Simulation summary

PdNi (112̄0) in R3̄m, 5.3 Å film | PBEsol | electronic density of states near the Fermi level (within about 0.2 eV): 1.756 states/eV per atom | spin polarization near EF: -83.00 % | largest local magnetic moment (spin contribution): 0.973 μ_B
MoSeTe in P3̄m1, 2D sheet, 1 layer | PBE+D3(BJ) (remark: doubtful) | electron affinity: 3.38 eV
WMoO₆ in Pm, 2D sheet, 1 layer | rVV10 (remark: doubtful) | electron affinity: 7.01 eV
InGaS3 in R32, (10-10) surface, 7.4 Å film | PBEsol | E_surf: 0.12 J/m^2
tetragonal BiOI in P4/nmm | HSEsol | theoretical bandgap: 2.21 eV; vs observed: band gap = 1.89 eV
GeAlAsSe in P4/mmm, (110) surface, 16.4 Å film | AM05 (remark: doubtful: it includes the strain energy of another functional's geometry) | E_surf: 0.25 J/m^2
ferrite (Fe), (001) surface plane, 14.2 Å film | EAM (force field) | E_surf: 1.69 J/m^2; vs observed: Fe (δ, Im-3m): mean surface energy = 2.22 J/m² (high temperature, near melting point)
Nb₂CN in P3̄m1, neutral vacant nitrogen site (VN), under +2% of biaxial strain in the (0001) plane, 36-atom cell | PBE | electronic density of states near the Fermi level (within about 0.4 eV): 0.427 states/eV per atom